Computed values

| Formula | Space group | System | Theory | Remark | Result |
|---|---|---|---|---|---|
| orthorhombic strontium copper sulfide SrCuS2(001) | Cmcm | 9.0 Å thick film | r2SCAN+SOC | - | ionization potential 4.91 eV |
| monoclinic tantalum titanium silicide TaTi2Si3 | P2/m | - | GGA-PBEsol | - | volume 14.6 Å³ per atom |
| rhombohedral SnGe5Si8 | R3m | neutral native Ge interstitial (Ge_i), 42-atom host supercell, chemical potentials taken from the elemental phases | HSE | doubtful: it includes the strain energy of another functional's geometry | defect formation energy 3.30 eV |
| tetragonal Be-Nb-V compound Be6Nb8V | P4/mbm | intermediate pair | HSE | - | density of states within about 0.4 eV of the Fermi level 0.780 states/eV per atom |
| tetragonal strontium calcium palladium antimonide Sr2CaPd4Sb3 | P-4m2 | neutral vacancy on the Sb sublattice (V_Sb) (5-fold site), 30-atom host supercell, chemical potentials taken from the elemental phases | PET-OMat-S (machine-learned potential) | - | defect formation energy 2.40 eV |
| antiperovskite Rb3AuO | Pm-3m | - | HSE | - | calculated widest gap near the Fermi level 1.026 eV; calculated gap between filled and empty levels 1.026 eV |
| trigonal Ir-Sn compound IrSn | P-3m1 | - | r2SCAN+SOC | - | density of states within about 0.4 eV of the Fermi level 0.477 states/eV per atom |
| tetragonal Pd-Al compound Pd3Al | P4/mbm | neutral interstitial H atom (H_i), 32-atom supercell | BEEF-vdW | - | density of states within about 0.4 eV of the Fermi level 0.506 states/eV per atom |
| trigonal HfNb5C3N3 | P3m1 | neutral vacancy on the N sublattice (V_N) (site 1 of 3), 48-atom supercell | r²SCAN | - | mean outward shift of the defect site's first shell of neighbours 0.003 Å; largest shift of a host atom 0.081 Å |
| tetragonal Co-Cu-Al compound CoCu3Al(110) | I4mm | 3.8 Å thick film | HSE | - | density of states within about 0.2 eV of the Fermi level 0.278 states/eV per atom; spin polarisation near the Fermi level 4.74 % |
| orthorhombic thallium copper zirconium selenide TlCuZrSe3(110) | Cmcm | 11.0 Å thick film | HISS+SOC | - | calculated band gap 1.78 eV |
| tetragonal Ti-Rh-Pd compound Ti5RhPd4 | P4/mmm | - | r2SCAN+D3(BJ) | - | density of states within about 0.2 eV of the Fermi level 1.162 states/eV per atom |